{"formula": "GaInO4Zn", "sg": "P2/m", "case": "cobalt at the gallium position (CoGa), Ga and Zn ordered in rows, charge 0, spin 2, about Cs symmetry, nucleus: O with 1 Ga at 1.88 Å, 2 Zn at 1.97 Å and 1 Co at 2.16 Å, 2.16 Å from the atom with the most spin", "xc": "r²SCAN on HSE06 geometries", "remark": "in a test radical the isotropic part was over 25% off the all-electron value", "isotropic ¹⁷O hyperfine coupling a [MHz]": -10.3, "axial ¹⁷O hyperfine coupling b (A∥ = a + 2b) [MHz]": -3.94}
{"formula": "gaseous SiMe2Br⁺", "case": "singlet, cation of: bromodimethylsilicon", "xc": "ωB97X-D3(BJ)", "Si-C distance (center to ligand) [Å]": 1.820, "Si-Br distance [Å]": 2.119, "Br-Si-C angle [degrees]": 118, "C-Si-C angle [degrees]": 123}
{"formula": "decomposition AlF2* → AlF* + F* over Al-terminated γ-TiAl(110)", "xc": "harmonic transition-state theory on RPBE//rev-vdW-DF2", "log10 of the forward rate constant in s⁻¹ (200 °C)": 7.0, "log10 of the forward rate constant in s⁻¹ (300 °C)": 8.1, "log10 of the forward rate constant in s⁻¹ (400 °C)": 8.8, "log10 of the backward rate constant in s⁻¹ (300 °C, per site at unit coverages)": 11.6}
{"formula": "chd ligand (1,3-cyclohexadiene) bound to the Ru(10-15) surface", "case": "chd: 1,3-cyclohexadiene", "xc": "rev-vdW-DF2", "shortest bond from adsorbate C to surface Ru [Å]": 2.19, "longest C-C bond length within the adsorbate [Å]": 1.53}
{"formula": "neutral Co atom interacting with a neutral W atom in vacuum", "case": "lowest electronic state found, relative to the separate atoms", "xc": "scalar-relativistic Hartree-Fock", "remark": "not checked against measurements; lacks spin-orbit coupling, which matters here", "interaction energy (1 Å apart) [eV]": 135.6, "interaction energy (1.1 Å apart) [eV]": 82.88, "interaction energy (1.2 Å apart) [eV]": 51.82, "interaction energy (1.3 Å apart) [eV]": 33.63, "interaction energy (1.4 Å apart) [eV]": 22.97, "interaction energy (1.5 Å apart) [eV]": 16.64}
{"formula": "amorphous TiO2 with 4.1×10¹⁴ OH/cm²", "case": "reaction O-[C3H9Si]* + Ru(EtCp)2 → O-Ru(EtCp)* + [C3H9Si]EtCp (Ru(EtCp)2 = bis(ethylcyclopentadienyl)ruthenium) at a full inhibitor layer of (dimethylamino)trimethylsilane (bound by SiMe3(NMe2) + H* → SiC3H9* + C2H7N; 3.4 per nm²), 1.46 nm² cell", "xc": "rev-vdW-DF2//r²SCAN+rVV10", "remark": "not checked against measurements; one patch of a glass that a learned potential made", "reaction energy (from the separated reactants to the adsorbed products) [eV]": 2.58, "reaction energy (from the separated reactants to the separated products) [eV]": 3.42}
{"formula": "the gas-phase reaction Al(N(CH3)2)2Cl → AlH(N(CH3)2)Cl + CH3NCH2", "xc": "ωB97M(2)//PBE0-D3(BJ)", "remark": "not checked against measurements", "reaction enthalpy at 298 K [kJ/mol]": 165.1}
{"formula": "cubic In2O3", "case": "silver at the indium position (AgIn), charge +2, on the In site with 6 O at 2.18 Å, atom: O with 1 Ag at 2.04 Å and 3 In at 2.21 to 2.29 Å, 2.0 Å from the defect", "xc": "r2SCAN", "Bader charge of O (ground state) [e]": -1.06}
{"formula": "4-layer stack of H-MoTe2 in AbA CaC AcA CbC stacking", "case": "sites lettered from the bottom, anions in capitals", "xc": "r²SCAN+rVV10", "remark": "not checked against measurements", "valence band maximum relative to the vacuum above (at Γ) [eV]": -5.033, "share of the valence band maximum on layer 1 from the bottom [%]": 10, "share of the valence band maximum on layer 2 from the bottom [%]": 40, "share of the valence band maximum on layer 3 from the bottom [%]": 40, "share of the valence band maximum on layer 4 from the bottom [%]": 10, "conduction band minimum relative to the vacuum above (at 0.60 of the way from Γ to K) [eV]": -4.027}
{"formula": "w-Al0.67Sc0.33N(0001) capacitor (Al(001) electrodes, shorted, V = 0)", "case": "8 cation planes thick, ordered alloy with zigzag chains of the rarer cation, fcc Al strained to fit the film, abrupt single-domain model, planes counted from the interface that the polarization points away from", "xc": "r²SCAN+rVV10", "remark": "not checked against measurements; an electrode reconstructed", "out-of-plane polar cation-anion offset in cation plane 7 [Å]": 0.51, "out-of-plane polar cation-anion offset in cation plane 8 [Å]": 0.56}
{"formula": "pristine RuAl (110) facet", "case": "surface Ru atom (bonded to 6 Al and 4 Ru, and to Br of the adsorbate; 0.1 Å above the adsorbate-free surface's top heavy atom; one of 2 alike) beside intact adsorbed SiBr4, coverage 1.00 per nm²", "xc": "PBEsol ΔSCF on r²SCAN+rVV10 geometries", "remark": "its lab check passed, but had no case like this; at best metastable, as a reacted form is lower", "core-level Ru 3d5/2 binding-energy shift (relative to the substrate's own line) [eV]": 0.03}
{"formula": "cluster of 2 Cu atoms on adsorbate-free Ge(100) in the p(2×2) buckled-dimer reconstruction", "case": "lowest heaped or upright form", "xc": "r²SCAN+rVV10", "remark": "an atom lies within the surface", "shortest Cu-Cu distance within the cluster [Å]": 2.53, "shortest distance to a surface Ge atom [Å]": 2.41, "net Bader charge on the cluster [e]": 0.20, "net Hirshfeld spin moment on the cluster [μB]": 0.0, "adhesion energy against the free cluster frozen in this shape (positive if bound) [eV]": 4.49}